DFT results

- NaBiS₂ (space group P4/mmm, no. 123): DFT-PBE (remark: without LO-TO splitting) maximum zone-center phonon frequency (no LO-TO splitting) 252 cm^-1
- GaInZr₂N₄ (space group Cmmm, no. 65): PET-OMat-S (machine-learned potential) bulk modulus B 178 GPa
- Pd₂Si (space group Pnnm, no. 58): DFT-r2SCAN calculated E_g 0.0 eV; vs expt.: Pd2Si (P-62m): band gap = 0 eV (a metal, no gap)
- CdCoO₃ (space group P4/mmm, no. 123), started as P4/mbm: DFT-PBEsol volume per atom 10 Å^3/atom
- Ba₂SnTiO₆ (space group P4mm, no. 99), +1.5% shear strain between [001] and [100]: DFT (LDA) (remark: doubtful) harmonic mean of the directional hole effective masses 1.086 m_0
- CoRu3Si8 (space group Pm-3m): DFT-PBEsol D(E) averaged from about 0.4 eV below to about 0.4 eV above E_F 0.511 states/eV per atom
- InSn (space group P63/mmc): DFT-PBEsol lattice constant a 4.398 Å, cell length c 6.722 Å, density 6.887 g/cm³, mean distance to the closest neighbouring atom 3.045 Å, minimum first-shell coordination distance d_min of Sn 3.045 Å, longest Sn–neighbour distance in the first coordination sphere 3.045 Å
- KMgH₃ (space group Pm-3m, no. 221): DFT-PBE lowest zone-center optical phonon frequency (negative if imaginary) 182.3 cm^-1
- BaGd (space group Pm-3m, no. 221), -1% biaxial strain in the (001) plane: DFT-r2SCAN calculated E_g 0.0 eV
- MgTiO₃ (space group C2/m, no. 12), +3% biaxial strain in the (001) plane: DFT-r2SCAN longest O–neighbour distance in the first coordination sphere 2.456 Å, strain along the (001) plane normal -2.462 %
- WTiO₄ (space group Pmn2₁, no. 31), -1% biaxial strain in the (001) plane: DFT-PBEsol D(E) averaged from about 0.4 eV below to about 0.4 eV above E_F 0.421 states/eV per atom, strain-induced change in total energy 2.124 meV atom⁻¹, ⟨σ_∥⟩ (tension positive) -2.884 GPa
- Ni6BSi2 (space group P-62m): DFT-PBEsol D(E) averaged from about 0.2 eV below to about 0.2 eV above E_F 0.441 states/eV per atom
- BiTeCl, atomically thin sheet, +1.6% uniaxial strain along a shortest lattice vector: HSE06+D3(BJ) (remark: doubtful) E_vac − E_CBM 3.9 eV
- CuGeO₂ (space group Cmc2₁, no. 36), -2% biaxial strain in the (001) plane: DFT-PBE volume per atom 12 Å^3/atom
- Mg₃CdZn₂S₆ (space group Pm, no. 6): mBJ calculated lowest direct band-gap energy E_dir 3.677 eV
- MgAl2O4 spinel (space group Fd-3m), -0.5% biaxial strain in the (001) plane: DFT-PBEsol static dielectric constant ε_0 8; vs expt.: unstrained MgAl2O4 (spinel, Fd-3m): static permittivity = 8.4 (single crystal, 100 Hz to 100 kHz)
- TaSi₅C₆ (space group P3m1, no. 156), +2% biaxial strain in the (0001) plane: GFN1-xTB (tight binding) volume per atom 12 Å^3/atom
- NbWIr₂O₈ (space group Pm, no. 6): DFT-PBEsol mean bond length between the Ir site and its 6 nearest neighbours 1.995 Å
- K₂S (space group P6₃/mmc, no. 194): DFT (LDA) calculated lowest direct band-gap energy E_dir 2.283 eV
- InGaAsSb (space group Pm): DFT-PBEsol calculated E_g 0.0 eV
- FeB-type TiSi (space group Pnma, no. 62), at 20 GPa: DFT-PBEsol D(E) averaged from about 0.2 eV below to about 0.2 eV above E_F 0.267 states/eV per atom
- LiCl (space group P6₃mc, no. 186), -2.4% biaxial strain in the (0001) plane: DFT-PBE strain-induced change in total energy 3.132 meV atom⁻¹, ⟨σ_∥⟩ (tension positive) -1.053 GPa
- In₂Al₂SbPAs₂ (space group P1, no. 1): DFT-PBE volume per atom 27 Å^3/atom
- LiTi₈O₁₃ (space group R-3, no. 148): DFT-PBEsol D(E) averaged from about 0.4 eV below to about 0.4 eV above E_F 0.295 states/eV per atom